First-principles data

BaB₂O₄ in Pnnm was studied in r2SCAN, where its ΔEf equals -2.90 eV atom⁻¹.
Fe₂OBr₂F in P-1 was studied in r2SCAN+rVV10, where its ΔEf equals -1.37 eV atom⁻¹.